First-principles data

| Compound | Space group | System | Method | Longitudinal modulus (at small strain) [GPa] |
|---|---|---|---|---|
| germanium telluride | R3m | polar rhombohedral structure, in uniaxial strain normal to (10-10), lateral lattice held | r2SCAN | 81 |